At the a mean-field microkinetic model on r²SCAN+rVV10//rev-vdW-DF2 (worse than guessing on published processes) level, Mo3Si-on-Mo3Si(110) thermal ALD (Si-terminated starting surface, MoBr4 pulse, then SiCl4 pulse, then H2 pulse) (doses: 10 Pa for 2 s then 100 Pa for 10 s then 100 Pa for 10 s, with 5 s purges) (remark: this model missed its lab check; growth from the precursor alone may be false; self-limited growth; the amount may depend on the film's assumed reach) shows a net growth per cycle (GPC) of Mo at 300 °C of 2.8 atoms/nm² and a net growth per cycle (GPC) of Si at 300 °C of 0.83 atoms/nm².
At the binary-encounter-Bethe (BEB) theory on Hartree-Fock orbitals with an ωB97M-V threshold level, gaseous HfCl (name: hafnium monochloride) (remark: not checked against measurements; its ionization threshold is unsure; Hartree-Fock's electronic state may differ from DFT's) shows a maximum total electron-impact ionization cross section of 8.99 Å² and a peak position of the electron-impact ionization cross section of 56 eV.
According to r²SCAN-D4//ωB97X-D3(BJ), dissociative electron attachment to gas-phase Al(allyl) yielding allyl⁻ and Al (remark: not checked against measurements) has a 0 K thermochemical threshold energy of 2.22 eV.
According to ωB97X-D3(BJ), the gas-phase ligand exchange InF3 + Al(CH3)2Cl → InClF2 + Al(CH3)2F has a ΔS_rxn at 298 K and 1 bar of 9.6 J/(mol K) and a zero-point vibrational energy contribution to the heat of reaction of 0.5 kJ/mol.
According to DFT-PBEsol, Ta5GeB2 (I4/mcm) (r2SCAN structure) has an average Fermi velocity of 4.59 ×10⁵ m/s.
According to ωB97M-V with measured sublimation enthalpies, the reaction Ru(cymene)(tmm)(g) + 4 CH3CH2OH(g) → Ru(s) + 4 CH3CHO(g) + 7 C2H4(g) (cymene: p-cymene, tmm: trimethylenemethane) (remark: this method missed its lab check) has a ΔH_r at 298 K of 4.58 eV.
According to rev-vdW-DF2, the Si-terminated IrSi(011) slab with I substituted at one Si site 4.5 Å below the surface (axes b < a < c) (remark: a whole plane shifted sideways, so it may depend on the slab's size) has an I z-coordinate relative to the top atoms of the clean slab (positive towards vacuum) of -4.41 Å, an off-centre displacement of the iodine atom of 0.39 Å, a distance between I and the closest Ir atom of 2.59 Å, a distance between I and the closest Si atom of 3.03 Å, a Bader effective charge of I of 0.36 e and a largest shift in a host atom's position of 0.62 Å.
According to HSE06 ΔSCF on r²SCAN geometries, an O atom (neighbours In at 2.06 Å (which has 5 O), In at 2.09 Å (5 O), In at 2.11 Å (5 O)) in amorphous multicomponent oxide with In, Ga and Zn cations in a mole ratio of 4:1:1 (defect-free, quenched sample 1) (remark: not checked against measurements; a learned potential made the glass) has an O 1s core-level binding energy shift relative to the O average in the defect-free film of -0.47 eV.
According to r²SCAN + T-matrix and Boltzmann transport, a Fe-on-Zn substitution (Fe(Zn)) in zinc indium gallium oxide (ZnInGaO4) (R3m, No. 160) (ordered model, charge +1, 5 unpaired electrons, no free-carrier scattering, 1e20 defects/cm³) (remark: this method missed its lab check on dopants that give free carriers; the defect's scattering is probably a little low; leaves out scattering by the defect's spin or reorientation; the real, disordered material conducts heat much less well) has a ⟨τ_ph-def⁻¹⟩ at 0.5 THz (IFC perturbation only) of 0.0027 ns⁻¹, a ⟨τ_ph-def⁻¹⟩ at 1 THz (IFC perturbation only) of 0.040 ns⁻¹, a ⟨τ_ph-def⁻¹⟩ at 1.5 THz (IFC perturbation only) of 0.25 ns⁻¹, a ⟨τ_ph-def⁻¹⟩ at 2 THz (IFC perturbation only) of 1.1 ns⁻¹, a ⟨τ_ph-def⁻¹⟩ at 3 THz (IFC perturbation only) of 14 ns⁻¹ and a ⟨τ_ph-def⁻¹⟩ at 4 THz (IFC perturbation only) of 13 ns⁻¹.
According to transition-state theory on HSE06-D3(BJ)//r²SCAN+rVV10, tetrakis(dimethylamido)hafnium adsorbed on a full inhibitor layer of butyltrihydroxysilane (bound by Si(nBu)(OH)3 + H* → SiC4H11O2* + H2O; 2.8 per nm²), less one molecule per cell, on amorphous SiO2 with 4.1 OH per nm² (1.45 nm² cell, gas at 10 Pa) (remark: not checked against measurements; a better pose may have been missed; one patch of a glass that a learned potential made; the slab has a lower form; with estimated vibrations) has a log₁₀ of the equilibrium fractional surface coverage of the undissociated molecule at 250 °C, reactions excluded of -9.4.
According to ωB97M-V//ωB97X-D3(BJ), the gas-phase dissociation BHMeCl⁺ → BHMe + Cl⁺ (remark: not checked against measurements) has a dissociation energy (T = 0 K) of 7.76 eV.
At the RPBE//rev-vdW-DF2 level, Si2H6* dissociation to SiH3SiH2* + H* on Br/Mo(110) with 3.6 Br atoms/nm² (1.12 nm² cell) (remark: a reactant or product has no intact minimum; further bonds break past the saddle) shows a transition-state energy relative to the gas-phase reactant of -2.51 eV.
According to HSE06-D3//r²SCAN+rVV10, HNMe2 adsorbed on hydroxylated monoclinic HfO2(-111), with 2.3 terminal OH and 2.3 bridging OH per nm² (coverage 0.76 per nm², intact) (remark: not checked against measurements) has a ΔE_ads (negative means binding) of -1.54 eV.
At the r²SCAN+rVV10 level, a fully strained (unrelaxed in-plane) epitaxial Ir layer on Pd(111) (3 monolayers) (remark: the program warned about an electronic state; the slab's magnetism may be an artefact) shows a vacuum level relative to the Fermi level of 5.52 eV, a shortest distance between the first layer and substrate Pd atoms of 2.74 Å, an average Bader charge of the first-layer atoms of -0.01 e, a magnitude of the Hirshfeld spin population N↑ − N↓ per atom in the top layer of 0.04 μB and a first moment of the top layer's d-projected DOS relative to E_F of -2.24 eV.
According to r²SCAN+rVV10 with HSE06 band edges, a Sc-on-Mo substitution (Sc(Mo)) in 2H-MoS2 (remark: less sure for a partly filled d or f shell; this method missed its lab check) has a charge-state transition level (0/-1) referenced to the VBM of 0.18 eV, a charge-state transition level (0/-1) under the CBM of 1.29 eV, a charge-state transition level (-1/-2) referenced to the VBM of 0.94 eV and a charge-state transition level (-1/-2) under the CBM of 0.54 eV.
According to transition-state theory on PBEsol with r²SCAN+rVV10's prefactor, a Hf adatom on Cu(100) (remark: the same calculation in r2SCAN+rVV10 missed its lab check on barriers; the prefactor is assumed, and may be tenfold off) has an adatom-surface atom exchange rate per path at 25 °C of 0.56 s⁻¹, an adatom-surface atom exchange rate per path at 100 °C of 180 s⁻¹, an adatom-surface atom exchange rate per path at 250 °C of 130000 s⁻¹ and an adatom-surface atom exchange rate per path at 400 °C of 5.2e+06 s⁻¹.
According to B3LYP-D4/C-PCM, the intermediate in the aqueous cleavage of the Zn-O bond of Zn(OH)(H2O)2-OGa(OH)2(H2O) (a cluster model of an oxide of In, Ga, Zn or Sn, such as IGZO or ITO) by HCl (3 further explicit waters, etchant at 1 mol/L, its parts already together, a path on which the metal first binds the new group; at this point: with the bond whole and a new group other than water on the metal) has a Zn–O(leaving group) distance of 1.989 Å, a length of the new Zn-Cl bond of 2.233 Å and a ∠(new ligand–central atom–leaving group) of 119 deg.
According to ωB97M-V//ωB97X-D3(BJ), the gas-phase dissociation Ru(dmbd)(CO)3⁻ (rearranged) → Ru(dmbd)(CO)2⁻ + CO (dmbd: 2,3-dimethylbutadiene) (remark: not checked against measurements) has a dissociation energy (T = 0 K) of 0.64 eV.
At the r²SCAN+rVV10 level, O2/monolayer WS2, freestanding (coverage 0.72 per nm², intact) shows a d_min(O_ads···S_surf), nonbonded of 3.50 Å and a maximum change in O–O bond length upon adsorption of 0.001 Å.
According to HSE06 on r²SCAN geometries, a Zn atom (neighbours O at 1.88, 1.96 and 2.02 Å; H at 1.66 Å; nearest metal Zn at 2.84 Å; 1.66 Å from the defect) at an O vacancy holding one H (charge -1; as H on metal; the missing O was bonded to 1 Ga and 3 Zn; nearest metals Zn at 1.4 Å, Zn at 1.9 Å, Zn at 2.0 Å, Ga at 2.3 Å and Zn at 3.3 Å) in amorphous ternary oxide containing gallium and zinc in a mole ratio of 1 to 5 (remark: such values missed their lab check; a learned potential made the glass; it may ionize in a larger cell; metals trap two of the electrons, and in HSE06 such forms are almost never as stable as charge +1) has a ⁶⁷Zn quadrupolar coupling constant C_Q of 14.9 MHz and a η (EFG) of 0.64.
At the optB88-vdW//r²SCAN+rVV10 level, the reaction [C6H4N3]* + MoCl5 → Cl* + [C6H4N3]MoCl4 at a full inhibitor layer of benzotriazole (bound by benzotriazole + OH* → C6H4N3* + H2O; 3.6 per nm²) on amorphous Al2O3 with 7.2 OH per nm² (1.11 nm² cell) (remark: not checked against measurements; one patch of a glass that a learned potential made; the slab has a lower form) shows a reaction energy from the separated reactants to the separated products of 0.80 eV.
At the DFT-HSE06 level, a Ga vacancy defect complexed with a Si-on-Ga substitution (Vac(Ga)–Si(Ga)) in wurtzite GaN (charge +1, spin 3/2, about C1 symmetry, nucleus: Ga with 4 N at 1.93 to 1.94 Å, 1.93 Å from the atom with the most spin) (remark: a state with opposed spins is lower; the ground state is unsure) shows a ⁶⁹Ga quadrupolar coupling constant C_Q of 10.1 MHz, a quadrupole asymmetry parameter of 0.35, a site spin magnetisation (Voronoi-cell integration) of -0.004 electrons, a N_s↑ − N_s↓ in the atom's PAW sphere of -0.006 electrons, a p-orbital spin population in the atom's PAW sphere of -0.011 electrons and an atomic d spin population ρ_d (PAW sphere) of 0.010 electrons.
At the r²SCAN+rVV10 level, a parallel-plate capacitor of wurtzite-type Al0.67Sc0.33N(0001) with both Pt(111) plates grounded (8 cation planes thick, ordered alloy with zigzag chains of the rarer cation, fcc Pt strained to fit the film, abrupt single-domain model, with 1/3 H added for each outermost cation at its top interface, polarized toward the top interface) (remark: not checked against measurements) shows an out-of-plane internal field E_int in the film (positive if parallel to the polarization) of 1.5 MV/cm.
According to r²SCAN ΔSCF, a N vacancy defect (Vac(N)) in β-N4Si3 (charge -3, on the N site with 3 Si at 1.73 to 1.74 Å, atom: Si with 3 N at 1.84 to 1.87 Å and 1 Si at 2.44 Å, 1.5 Å from the defect) (remark: such values missed their lab check; the frozen core may make Si's shifts 10 to 20% too large) has a Si 2p XPS chemical shift relative to the defect-free host of -3.94 eV, an initial-state component of the silicon 2p XPS chemical shift, referenced to the defect-free host of -3.13 eV and a screening contribution to the Si 2p binding-energy shift with respect to the pristine crystal of -0.81 eV.
According to RPBE, a 6-atom Al cluster on Co(0001) (unreacted with the surface) (remark: the same calculation in r2SCAN+rVV10 missed its lab check; a larger cell may hold a lower, longer shape) has an energy of the heaped or upright form less the flat-lying form of 1.99 eV.
According to DFT-r2SCAN, substitutional Ni on the Al sublattice at the Σ7 (321)/[-111] STGB in CsCl-type NiAl (one antisite atom per 0.92 nm²) (remark: not checked against measurements) has a min E_seg vs. substitutional solute in bulk NiAl (E_seg < 0: segregation favored) of -0.52 eV.
At the r²SCAN ΔSCF on r²SCAN+rVV10 geometries level, chlorine-terminated silicon (111) with one chlorine atom on each outermost silicon atom shows a binding energy E_b of the 2p3/2 level of interior silicon approximately 6 Å deep (with respect to the vacuum level, aligned to one measured peak) of 105.07 eV.
According to ωB97M(2)//PBE0-D3(BJ), the gas-phase reaction MoO2Cl2(OH2) → MoO2Cl2 + H2O (remark: this method missed its lab check) has a bond dissociation enthalpy (BDE) at 298 K of 37.3 kJ/mol.
According to CCSD(T)//ωB97X-D3(BJ), the gas-phase ion-pair formation e⁻ + InMe2(iPr) → InMe(iPr)⁺ + CH3⁻ + e⁻ (remark: not checked against measurements) has a 0 K thermochemical threshold energy of 8.33 eV.
According to PBE0-D3(BJ), the gas-phase reaction W(OiPr)6 + NH3 → W(NH2)(OiPr)5 + iPrOH (remark: not checked against measurements) has a reaction enthalpy at 298 K of 58.5 kJ/mol and an entropy of reaction at 298 K and 1 bar of 61 J/(mol K).
At the DFT-r2SCAN level, a single N-for-O substitution in an amorphous oxide with cation composition In:Ga:Zn = 1:3:2 (at an O site originally bonded to Ga at 1.87 Å, Ga at 1.87 Å, Ga at 1.88 Å, Fermi level at the conduction band minimum, against ½N2 and ½O2) (remark: a learned potential made the glass; not checked against measurements, and a related check on crystals missed; one site in one model) shows a defect formation energy, q = +1 of 6.11 eV and a defect formation energy, q = -1 of 3.68 eV.
At the rev-vdW-DF2 level, SiMeCl3 adsorbed on bare W(110) (coverage 0.88 per nm², intact) (remark: the same calculation in r2SCAN+rVV10 missed its lab check; at best metastable, as a reacted form is lower in r2SCAN+rVV10) shows a ΔE_ads (negative means binding) of -0.64 eV.